Simulation summary

Calculations on gaseous YCp3(CO) with PBE0-D3(BJ) yield a minimum Y-C distance from the central atom to a ligand of 2.477 angstrom, a d_max(Y-C), center to ligand of 2.724 angstrom, an IAO net atomic charge on the central yttrium atom of 1.05 e and a q(Y) of the central atom from Bader analysis of 1.92 e.

With rev-vdW-DF2, we obtain for the step Al(CH3)(ad) + H(ad) → CH4(ad) + Al(ad) on the Ru (0001) facet (remark: this method puts whole depositions too far uphill) a reaction energy relative to isolated adsorbed species, without coadsorbate interactions of 0.71 eV.

Calculations on tricarbonyl(2,3-dimethylbutadiene)ruthenium adsorbed on a full inhibitor layer of aniline (bound by aniline → C6H6N* + ½ H2; 4.5 per nm²) on TiN(100) (clean surface) (1.78 nm² supercell, gas pressure 10 Pa) with transition-state theory on rev-vdW-DF2//r²SCAN+rVV10 (remark: not checked against measurements; its electronic state is in doubt; with estimated vibrations) yield a log10 of the equilibrium site occupancy (fraction of sites) by the intact molecule at 250 °C, neglecting reactions of -11.8.

With optB88-vdW//rev-vdW-DF2, we obtain for cleavage of fluorine from surface-bound SiCl3F, with SiCl3 and F both staying adsorbed, on C54-TiSi2(111) terminated by silicon (remark: the same calculation in rev-vdW-DF2 missed its lab check; DFT didn't follow the whole path) an E_a from the adsorbed reactant of 0.78 eV and a transition-state energy relative to the gas-phase reactant of 0.31 eV.

Calculations on defect complex of an oxygen vacancy and an added hydrogen atom near the a-HfO2/a-InGaZn4O7 heterointerface (0.2 Å from interface 1 on the amorphous HfO2 side) with DFT-r2SCAN (remark: one site in one model; shallow levels aren't counted; the passivant doesn't stay bonded at the defect; includes a wider rearrangement of the stack) yield an equilibrium charge state over the entire bandgap of amorphous InGaZn4O7 of 3 e.

Calculations on MoO2Cl2 adsorbed on a full inhibitor layer of (diethylamino)trimethylsilane (bound by SiMe3(NEt2) → C4H10N* + SiC3H9*; 1.3 per nm²) on clean Mo(110) surface (A = 1.54 nm² per cell) with r²SCAN+rVV10 (remark: not checked against measurements) yield an E_ads of the molecule (negative = bound) of -1.42 eV.

With DFT-r2SCAN, we obtain for the 10 O atoms (those within 4 Å of the defect) at interstitial H (charge -1; as H on metal; nearest metals Ga at 1.7 Å, In at 2.0 Å, In at 2.7 Å, Ga at 3.1 Å and Ga at 3.1 Å) in melt-quenched amorphous InGaZnO4 (quench rate 270 K/ps) (remark: not checked against measurements; a learned potential made the glass; usually not the lowest form at this charge; without the cell's charged background, about 0.2 eV higher per unit of positive charge) a mean initial-state ΔE_B(O 1s) relative to the same atoms with no defect of -0.20 eV.

With DFT-r2SCAN, we obtain for a freestanding 1.76-nm-thick (111)-oriented thin film of Rh [Fm-3m] (slab of 8 atomic layers, ordered O adlayer (8 atoms/nm²) on the top surface, 300 K, transport along [10-1]) (remark: not checked against measurements; magnetic here, unlike the bulk, perhaps spuriously; functionals differ widely on its moments) a width-normalized ballistic conductance at ΔE_F = -0.2 eV of 36.1 G₀/nm, a width-normalized ballistic conductance at ΔE_F = -0.1 eV of 35.4 G₀/nm, a width-normalized ballistic conductance at ΔE_F = +0.1 eV of 33.8 G₀/nm and a width-normalized ballistic conductance at ΔE_F = +0.2 eV of 33.0 G₀/nm.

With RPBE-D3//r²SCAN+rVV10, we obtain for acetylacetone (enol) adsorbed on hydroxylated hexagonal La2O3(0001), with 10.0 OH per nm² (associative (non-dissociative) adsorption at 0.83 nm⁻²) (remark: not checked against measurements; one of several forms of this termination; the surface is metastable, as it has a lower form; at best metastable, as a reacted form is lower in r2SCAN+rVV10; a bond of the surface opens) an energy of adsorption, negative when adsorption is favorable of -0.55 eV.

Calculations on an isolated neutral Tc–La atom pair (state: lowest found, energy reference: free atoms) with scalar-relativistic MP2 (remark: not checked against measurements) yield an interatomic potential at 0.9 Å of 409.5 eV, an interatomic potential at 1 Å of 254.5 eV, an interatomic potential at 1.1 Å of 156.6 eV, an interatomic potential at 1.2 Å of 95.08 eV, an interatomic potential at 1.3 Å of 56.36 eV and an interatomic potential at 1.4 Å of 31.89 eV.

Calculations on ruthenocene (RuCp2) on the adsorbate-free Co(0001) surface (associative (non-dissociative) adsorption at 1.19 nm⁻²) with rev-vdW-DF2 (remark: the same calculation in r2SCAN+rVV10 missed its lab check; at best metastable, as a reacted form is lower in r2SCAN+rVV10) yield an energy of adsorption, negative when adsorption is favorable of -0.66 eV.

With r²SCAN-D4//ωB97X-D3(BJ), we obtain for the gas-phase dissociative electron attachment e⁻ + MoSCl4 → MoCl4 + S⁻ (remark: not checked against measurements) a 0 K thermochemical threshold energy of 0.95 eV.